| Crystal | Space group | Functional | Result |
|---|---|---|---|
| ZnAg2I4 | No. 31 | r²SCAN+rVV10 | elastic constant (C11) 21.1 GPa; elastic constant (C12) 15.7 GPa; elastic constant (C13) 12.2 GPa; elastic constant (C22) 30.6 GPa; elastic constant (C23) 14.4 GPa; elastic constant (C33) 37.8 GPa |
| Ca3Mg2Pt3 | P63/mcm | DFT (r2SCAN) | colour CIELAB (L*) 79; colour CIELAB (a*) 3; colour CIELAB (b*) 7; colour CIELAB (C*) 8 |
| Ga7PdLa2 | No. 99 | DFT (r2SCAN) | states at the Fermi level per eV per atom of its element (La 5d) 0.34; states at the Fermi level per eV per atom of its element (La 4f) 0.097; states at the Fermi level per eV per atom of its element (Pd 4d) 0.12; states at the Fermi level per eV per atom of its element (Ga 4s) 0.052; states at the Fermi level per eV per atom of its element (Ga 4p) 0.18 |
| Ru2ZnSi | Fm-3m | DFT (r2SCAN) | states at the Fermi level 0.82 per eV per atom |